According to LC-ωPBE-D3(BJ)/SMD//B3LYP-D4, the aqueous cleavage of the In-O bond of In(OH)2(H2O)-OSn(OH)3 (a cluster model of an oxide of In, Ga, Zn or Sn, such as IGZO or ITO) by acid hydrolysis with H3O⁺ (hydrolysis in 1 M etchant with 3 extra explicit solvent waters) (remark: this method missed its lab check; the metal has fewer neighbors than in many solids, so may react far more easily than its film; the metal may hold too few waters; ωB97M-V's barriers on metals are below measured ones; forms with a further bridge, which can be much lower, were left out) has a maximum Gibbs energy rise from the reactants or any minimum to a later transition state at 25 °C of 51.4 kJ/mol and a common logarithm of the transition-state theory (TST) rate per bond per second in 1 molar etchant at 25 °C of 3.8.

According to LC-ωPBE-D3(BJ)/SMD//B3LYP-D4, the aqueous Si etch reaction in which water assisted by the F⁻ ion splits the Si-Si bond of the model cluster SiH(SiH<sub>3</sub>)<sub>2</sub>-SiH<sub>3</sub> (with 3 extra explicit water molecules and 1 M etchant, via an associative route) (remark: this method missed its lab check) has a maximum Gibbs energy rise from the reactants or any minimum to a later transition state at 25 °C of 139.2 kJ/mol and a common logarithm of the transition-state theory (TST) rate per bond per second in 1 molar etchant at 25 °C of -11.6.

At the PBE0-D3(BJ)/SMD//B3LYP-D4 level, the aqueous cleavage of the Si-Si bond of SiH3-SiH3 (a cluster model of silicon) by HF2⁻ with NH4⁺ (3 more waters included explicitly, 1 mol dm⁻³ etchant with its components already associated, proceeds associatively) (remark: this method missed its lab check) shows a maximum Gibbs energy rise from the reactants or any minimum to a later transition state at 25 °C of 104.6 kJ/mol and a log₁₀(k<sub>TST</sub>/s⁻¹) per bond (25 °C, [preassociated etchant] = 1 M) of -5.5.

According to r²SCAN-D4/SMD//B3LYP-D4, Si–N bond cleavage by HF together with H<sub>3</sub>O⁺ in the silicon nitride cluster model Si(NHSiH<sub>3</sub>)<sub>2</sub>(NH<sub>2</sub>)-NH<sub>2</sub> in aqueous solution (3 more waters included explicitly, 1 mol dm⁻³ etchant with its components already associated, proceeds associatively) (remark: this method missed its lab check; rough, as its top isn't a saddle; ωB97M-V's Si-N barriers are far below those from measured etch rates) has a maximum Gibbs energy rise from the reactants or any minimum to a later transition state at 25 °C of 42.7 kJ/mol and a log₁₀(k<sub>TST</sub>/s⁻¹) per bond (25 °C, [preassociated etchant] = 1 M) of 5.3.

At the r²SCAN-D4/SMD//B3LYP-D4 level, the Si–N bond-breaking reaction between HF<sub>2</sub>⁻ and a cluster mimicking silicon nitride (Si(OH)<sub>3</sub>-NHSiH<sub>3</sub>) under aqueous conditions (with 3 extra explicit water molecules and 1 M etchant, via an associative route) (remark: this method missed its lab check; ωB97M-V's Si-N barriers are far below those from measured etch rates) shows a maximum Gibbs energy rise from the reactants or any minimum to a later transition state at 25 °C of 39.0 kJ/mol and a common logarithm of the transition-state theory (TST) rate per bond per second in 1 molar etchant at 25 °C of 6.0.

According to LC-ωPBE-D3(BJ)/SMD//B3LYP-D4, the aqueous cleavage of the Si-O bond of Si(OH)3-OB(OH)3⁻ (a cluster model of borosilicate glass) by HF2⁻ (3 further explicit waters, etchant at 1 mol/L, associative path) (remark: this method missed its lab check; continuum solvation is poor at so high a charge) has a maximum Gibbs energy rise from the reactants or any minimum to a later transition state at 25 °C of 63.9 kJ/mol and a common logarithm of the transition-state theory (TST) rate per bond per second in 1 molar etchant at 25 °C of 1.6.

At the PBE0-D3(BJ)/SMD//B3LYP-D4 level, Ge–O bond cleavage in Ge(OGeH<sub>3</sub>)(OH)<sub>2</sub>-OGeH<sub>3</sub> (a cluster model of GeO<sub>2</sub>) by F⁻ in aqueous solution (with 3 extra explicit water molecules and 1 M etchant, via an associative route) (remark: this method missed its lab check) shows a maximum Gibbs energy rise from the reactants or any minimum to a later transition state at 25 °C of 69.9 kJ/mol and a common logarithm of the transition-state theory (TST) rate per bond per second in 1 molar etchant at 25 °C of 0.5.

According to PBE0-D3(BJ)/SMD//B3LYP-D4, Al–Sb bond cleavage in Al(OH)<sub>2</sub>(H<sub>2</sub>O)-SbH<sub>2</sub> (a cluster model of AlSb) by HCl in aqueous solution (microsolvated by 3 additional waters, 1 M etchant with its components preassociated, direct no-adduct channel other than the lowest identified) (remark: this method missed its lab check; the metal has fewer neighbors than in many solids, so may react far more easily than its film; the metal may hold too few waters; ωB97M-V's barriers on metals are below measured ones) has a maximum Gibbs energy rise from the reactants or any minimum to a later transition state at 25 °C of 50.6 kJ/mol.

At the PBE0-D3(BJ)/SMD//B3LYP-D4 level, H<sub>3</sub>O⁺-mediated hydrolytic cleavage of the Si–Si bond in the silicon model cluster Si(SiH<sub>3</sub>)F<sub>2</sub>-SiH<sub>3</sub> in aqueous acid (adduct-free direct pathway, 1 M etchant, 3 added explicit waters) (remark: this method missed its lab check; probably too high, as the hydronium must stay beside the bond) shows a maximum Gibbs energy rise from the reactants or any minimum to a later transition state at 25 °C of 152.2 kJ/mol and a common logarithm of the transition-state theory (TST) rate per bond per second in 1 molar etchant at 25 °C of -13.9.

At the ωB97M-V/C-PCM//B3LYP-D4 level, the aqueous cleavage of the Si-As bond of Si(OH)3-AsH2 (a cluster model of arsenic-doped silicon) by F⁻ (3 further explicit waters, etchant at 1 mol/L, associative path) (remark: this method missed its lab check) shows a maximum Gibbs energy rise from the reactants or any minimum to a later transition state at 25 °C of 34.7 kJ/mol and a common logarithm of the transition-state theory (TST) rate per bond per second in 1 molar etchant at 25 °C of 6.7.

At the LC-ωPBE-D3(BJ)/SMD//B3LYP-D4 level, Zr–O bond cleavage in ZrF<sub>3</sub>-OZr(OH)<sub>3</sub> (a cluster model of ZrO<sub>2</sub>) by F⁻ in aqueous solution (pathway with the entering group first bound to the metal, at 1 M etchant with 3 more explicit waters) (remark: this method missed its lab check; the metal has fewer neighbors than in many solids, so may react far more easily than its film; the metal may hold too few waters; ωB97M-V's barriers on metals are below measured ones; forms with a further bridge, which can be much lower, were left out) shows a maximum Gibbs energy rise from the reactants or any minimum to a later transition state at 25 °C of 69.9 kJ/mol and a common logarithm of the transition-state theory (TST) rate per bond per second in 1 molar etchant at 25 °C of 0.5.

At the LC-ωPBE-D3(BJ)/SMD//B3LYP-D4 level, the aqueous cleavage of the Si-N bond of Si(OH)2-NH in the ring Si(OH)2NH(SiH2NH) (a cluster model of silicon nitride) by water (3 further explicit waters, in pure water, associative path) (remark: this method missed its lab check; ωB97M-V's Si-N barriers are far below those from measured etch rates) shows a maximum Gibbs energy rise from the reactants or any minimum to a later transition state at 25 °C of 46.4 kJ/mol and a base-10 logarithm of the per-bond Eyring rate (s⁻¹) in neat water at 25 °C of 4.7.

According to r²SCAN-D4/SMD//B3LYP-D4, the aqueous oxidation of the Si-Ge bond of Si(GeH3)(OH)2-GeH3 (a cluster model of SiGe) by peracetic acid with HF (extra explicit H2O: 3, etchant: 1 M and preassociated, oxidation: multistep) (remark: this method missed its lab check; ωB97M-V's barriers for Ge and SiGe are far above those from measured etch rates) has a maximum Gibbs energy rise from the reactants or any minimum to a later transition state at 25 °C of 58.3 kJ/mol and a log₁₀(k<sub>TST</sub>/s⁻¹) per bond (25 °C, [preassociated etchant] = 1 M) of 2.6.

At the PBE0-D3(BJ)/SMD//B3LYP-D4 level, Si–F bond rupture in liquid water by H2O attack on SiH(SiH<sub>3</sub>)<sub>2</sub>–F (a model cluster for halogen-etched Si) (associative mechanism, in pure water, 3 extra water molecules treated explicitly) (remark: this method missed its lab check) shows a maximum Gibbs energy rise from the reactants or any minimum to a later transition state at 25 °C of 64.2 kJ/mol and a base-10 logarithm of the per-bond Eyring rate (s⁻¹) in neat water at 25 °C of 1.6.

At the PBE0-D3(BJ)/SMD//B3LYP-D4 level, the aqueous cleavage of the Si-Si bond of Si(SiH3)2(OH)-SiH3 (a cluster model of silicon) by HF (6 further explicit waters, etchant at 1 mol/L, an alternative to the lowest path found, associative path) (remark: this method missed its lab check) shows a maximum Gibbs energy rise from the reactants or any minimum to a later transition state at 25 °C of 100.4 kJ/mol.

At the PBE0-D3(BJ)/SMD//B3LYP-D4 level, the aqueous oxidation of the Si-Si bond of Si(OH)3-SiH3 (a cluster model of silicon) by H2O2 with HF (3 further explicit waters, etchant at 1 mol/L, its parts already together, multistep oxidation) (remark: this method missed its lab check) shows a maximum Gibbs energy rise from the reactants or any minimum to a later transition state at 25 °C of 79.5 kJ/mol and a log₁₀(k<sub>TST</sub>/s⁻¹) per bond (25 °C, [preassociated etchant] = 1 M) of -1.1.

At the ωB97M-V/C-PCM//B3LYP-D4 level, the aqueous cleavage of the Si-Ge bond of SiH2(OH)-GeH3 (a cluster model of SiGe) by HF2⁻ (3 further explicit waters, etchant at 1 mol/L, associative path) (remark: this method missed its lab check; ωB97M-V's barriers for Ge and SiGe are far above those from measured etch rates) shows a maximum Gibbs energy rise from the reactants or any minimum to a later transition state at 25 °C of 51.6 kJ/mol and a common logarithm of the transition-state theory (TST) rate per bond per second in 1 molar etchant at 25 °C of 3.7.

At the r²SCAN-D4/SMD//B3LYP-D4 level, the aqueous cleavage of the Si-N bond of Si(NHSiH3)2(OH)-NHSiH3 (a cluster model of silicon nitride) by NH3 (3 further explicit waters, etchant at 1 mol/L, associative path) (remark: this method missed its lab check; ωB97M-V's Si-N barriers are far below those from measured etch rates) shows a maximum Gibbs energy rise from the reactants or any minimum to a later transition state at 25 °C of 87.5 kJ/mol and a common logarithm of the transition-state theory (TST) rate per bond per second in 1 molar etchant at 25 °C of -2.5.

According to ωB97M-V/SMD//B3LYP-D4, silicon–hydrogen bond hydrolysis by liquid water for silicon modeled as a Si(SiH<sub>3</sub>)F<sub>2</sub>-H cluster (associative mechanism, in pure water, 3 extra water molecules treated explicitly) (remark: this method missed its lab check) has a maximum Gibbs energy rise from the reactants or any minimum to a later transition state at 25 °C of 64.4 kJ/mol and a base-10 logarithm of the per-bond Eyring rate (s⁻¹) in neat water at 25 °C of 1.5.

According to ωB97M-V/SMD//B3LYP-D4, the aqueous cleavage of the Si-H bond of Si(BH3⁻)(SiH3)(OH)-H (a cluster model of silicon with boron) by water (3 further explicit waters, in pure water, an alternative to the lowest path found, dissociative path) (remark: this method missed its lab check; rough, as a constrained structure stands in for a saddle) has a maximum Gibbs energy rise from the reactants or any minimum to a later transition state at 25 °C of 154.8 kJ/mol.

At the PBE0-D3(BJ)/SMD//B3LYP-D4 level, Si–O bond cleavage in SiF<sub>3</sub>-OSi(OH)<sub>2</sub>F (a cluster model of SiO<sub>2</sub>) by F⁻ in aqueous solution (with 3 extra explicit water molecules and 1 M etchant, via an associative route) (remark: this method missed its lab check) shows a maximum Gibbs energy rise from the reactants or any minimum to a later transition state at 25 °C of 49.1 kJ/mol and a common logarithm of the transition-state theory (TST) rate per bond per second in 1 molar etchant at 25 °C of 4.2.

According to r²SCAN-D4/SMD//B3LYP-D4, the rupture of the Si–N linkage of Si(NH<sub>2</sub>)<sub>2</sub>F-NHSiH<sub>3</sub>, a molecular model of silicon nitride, by HF together with acetic acid in aqueous medium (3 more waters included explicitly, 1 mol dm⁻³ etchant with its components already associated, proceeds associatively) (remark: this method missed its lab check; probably overstates the barrier, as another protonated group would leave first; ωB97M-V's Si-N barriers are far below those from measured etch rates) has a Gibbs free energy barrier at 25 °C (largest rise from the reactants or any preceding minimum, including off-path minima) of 46.8 kJ/mol and a log₁₀(k<sub>TST</sub>/s⁻¹) per bond (25 °C, [preassociated etchant] = 1 M) of 4.6.

According to ωB97M-V/SMD//B3LYP-D4, breaking of the Si–O bond in the SiO<sub>2</sub> model compound Si(OSiH<sub>3</sub>)F<sub>2</sub>-OSiH<sub>3</sub> by HF combined with H<sub>3</sub>PO<sub>4</sub> under aqueous conditions (3 more waters included explicitly, 1 mol dm⁻³ etchant with its components already associated, proceeds associatively) (remark: this method missed its lab check) has a maximum Gibbs energy rise from the reactants or any minimum to a later transition state at 25 °C of 53.3 kJ/mol and a log₁₀(k<sub>TST</sub>/s⁻¹) per bond (25 °C, [preassociated etchant] = 1 M) of 3.5.

At the ωB97M-V/SMD//B3LYP-D4 level, the aqueous cleavage of the Si-Cl bond of Si(OSiH3)2(OH)-Cl (a cluster model of SiO2 with leftover Cl) by water (3 further explicit waters, in pure water, associative path) (remark: this method missed its lab check) shows a maximum Gibbs energy rise from the reactants or any minimum to a later transition state at 25 °C of 41.9 kJ/mol and a base-10 logarithm of the per-bond Eyring rate (s⁻¹) in neat water at 25 °C of 5.5.

At the LC-ωPBE-D3(BJ)/SMD//B3LYP-D4 level, the aqueous cleavage of the In-O bond of In(OH)2(H2O)-OZn(OH)(H2O)2 (a cluster model of an oxide of In, Ga, Zn or Sn, such as IGZO or ITO) by acid hydrolysis with H3O⁺ (3 further explicit waters, etchant at 1 mol/L, hydrolysis) (remark: this method missed its lab check; the metal has fewer neighbors than in many solids, so may react far more easily than its film; the metal may hold too few waters; ωB97M-V's barriers on metals are below measured ones; forms with a further bridge, which can be much lower, were left out) shows a maximum Gibbs energy rise from the reactants or any minimum to a later transition state at 25 °C of 49.1 kJ/mol and a common logarithm of the transition-state theory (TST) rate per bond per second in 1 molar etchant at 25 °C of 4.2.

At the LC-ωPBE-D3(BJ)/SMD//B3LYP-D4 level, the aqueous cleavage of the Si-O bond of Si(OH)3-OSiH3 (a cluster model of SiO2) by HO2⁻ (keeping its O-O bond) (3 further explicit waters, etchant at 1 mol/L, associative path) (remark: this method missed its lab check) shows a maximum Gibbs energy rise from the reactants or any minimum to a later transition state at 25 °C of 71.7 kJ/mol and a common logarithm of the transition-state theory (TST) rate per bond per second in 1 molar etchant at 25 °C of 0.2.

At the LC-ωPBE-D3(BJ)/SMD//B3LYP-D4 level, the Si(NH<sub>2</sub>)F<sub>2</sub>-NHSiH<sub>3</sub> + HF reaction in water (Si–N bond breaking, silicon nitride cluster model) (explicit solvation by 3 further H2O, 1 mol dm⁻³ etchant, associative mechanism as an alternative to the lowest route found) (remark: this method missed its lab check; ωB97M-V's Si-N barriers are far below those from measured etch rates) shows a maximum Gibbs energy rise from the reactants or any minimum to a later transition state at 25 °C of 38.9 kJ/mol.

According to r²SCAN-D4/SMD//B3LYP-D4, the aqueous cleavage of the In-O bond of In(OH)2(H2O)-OSn(OH)3 (a cluster model of an oxide of In, Ga, Zn or Sn, such as IGZO or ITO) by oxalic acid (3 further explicit waters, etchant at 1 mol/L, a path on which the metal first binds the new group) (remark: this method missed its lab check; the metal has fewer neighbors than in many solids, so may react far more easily than its film; the metal may hold too few waters; ωB97M-V's barriers on metals are below measured ones; forms with a further bridge, which can be much lower, were left out) has a maximum Gibbs energy rise from the reactants or any minimum to a later transition state at 25 °C of 58.2 kJ/mol and a common logarithm of the transition-state theory (TST) rate per bond per second in 1 molar etchant at 25 °C of 2.6.

According to LC-ωPBE-D3(BJ)/SMD//B3LYP-D4, ethylenediamine-assisted hydrolysis of the Si–N bond in the silicon nitride cluster model Si(NH<sub>2</sub>)<sub>2</sub>(OH)-NHSiH<sub>3</sub> in aqueous solution (explicit solvation by 3 further H2O, 1 mol dm⁻³ etchant, associative mechanism as an alternative to the lowest route found) (remark: this method missed its lab check; ωB97M-V's Si-N barriers are far below those from measured etch rates) has a maximum Gibbs energy rise from the reactants or any minimum to a later transition state at 25 °C of 59.9 kJ/mol.

According to PBE0-D3(BJ)/SMD//B3LYP-D4, the aqueous cleavage of the Si-O bond of Si(CH3)(OH)2-OSiH3 (a cluster model of a low-k organosilicate) by H3PO4 (3 further explicit waters, etchant at 1 mol/L, an alternative to the lowest path found, associative path) (remark: this method missed its lab check; a structure keeps a stray imaginary mode) has a maximum Gibbs energy rise from the reactants or any minimum to a later transition state at 25 °C of 86.3 kJ/mol.

At the PBE0-D3(BJ)/SMD//B3LYP-D4 level, HF-induced Si–O bond scission in Si(CH<sub>3</sub>)<sub>2</sub>(OH)–OH (low-k OSG cluster model) in water (with 3 extra explicit water molecules and 1 M etchant, via an associative route) (remark: this method missed its lab check) shows a maximum Gibbs energy rise from the reactants or any minimum to a later transition state at 25 °C of 86.7 kJ/mol and a common logarithm of the transition-state theory (TST) rate per bond per second in 1 molar etchant at 25 °C of -2.4.

At the ωB97M-V/C-PCM//B3LYP-D4 level, NH<sub>3</sub>-assisted hydrolysis of the In–P bond in the InP cluster model In(OH)<sub>2</sub>(H<sub>2</sub>O)-PH<sub>2</sub> in aqueous solution (hydrolysis in 1 M etchant with 3 extra explicit solvent waters) (remark: this method missed its lab check; the metal has fewer neighbors than in many solids, so may react far more easily than its film; the metal may hold too few waters; ωB97M-V's barriers on metals are below measured ones) shows a Gibbs free energy barrier at 25 °C (largest rise from the reactants or any preceding minimum, including off-path minima) of 105.8 kJ/mol and a common logarithm of the transition-state theory (TST) rate per bond per second in 1 molar etchant at 25 °C of -5.8.